When the (11$\bar{2}$0) face of ordered Sn$_{0.5}$Ge$_{0.5}$ (P6$_3$/mmc) (film thickness 8.2 Å) is calculated with LDA (remark: doubtful: it includes the strain energy of another functional's geometry), the surface energy σ is 0.70 J/m^2.
When a neutral vacant Li site (Va$_\text{Li}$) (next to 3 Ge, 4 Hg, 4 Li and 3 Mg) in Ge1 Hg2 Li4 Mg1 (R3m) (32-atom supercell, elemental reference states) is calculated with vdW-DF (remark: doubtful: it includes the strain energy of another functional's geometry), the formation energy E$_f$ is 0.85 eV.
When FeRh (Pm-3m) is measured, the ordered moment is 3.1 μB (ordered, for Fe, ferromagnetic phase, approximate). We ran PBEsol on B2 iron rhodium and found that its density of electronic states g(E) within roughly 0.2 eV on either side of the Fermi level is 1.028 states/eV per atom, its mean carrier speed at the Fermi energy is 2.960 10⁵ m/s, its spin polarization near the Fermi level is -79.49 % and its maximum site-projected spin moment is 3.167 μB.
We ran LDA on Pt1 S1 Se1 (P3m1) and found that its density of electronic states g(E) within roughly 0.4 eV on either side of the Fermi level is 0.206 states/eV per atom.
When a sheet of Cr2Br5Cl is calculated with PW91 (remark: doubtful: the cell and its end members may not have kept one structure), the mixing energy relative to isostructural CrCl$_3$ and CrBr$_3$ sheets is 1.834 meV per atom.
As measured, HfN (Fm-3m) has a work function of 3.7 eV. When the (10$\bar{1}$0) face of hafnium mononitride (HfN) (P6$_3$/mmc) (film thickness 5.5 Å) is calculated with PBE, the E$_{vac}$ − E$_F$ is 3.83 eV.
We ran PBE on a neutral Se vacancy in PdSe2 (Pa-3) (24-atom cell) and found that its density of electronic states g(E) within roughly 0.4 eV on either side of the Fermi level is 0.604 states/eV per atom.
When the (001) surface of Na3HF2 (C2/m) (12.7 Å film) is calculated with HSE06@PBE, the calculated E$_g$ is 4.74 eV.